Calculated properties

Calculations on a substitutional nitrogen impurity (N_O) in low-density (4.75 g cm⁻³) amorphous InGaZnO₄ (O site originally coordinated by Ga (1.81 Å) and two In (2.05 and 2.21 Å)) with DD-PBE0 (remark: a learned potential made the glass; not checked against measurements, and a related check on crystals missed; a single hole may be bound too weakly; one site in one model; may include the glass's own relaxation) yield an effective Hubbard correlation energy U of the defect of 0.92 eV.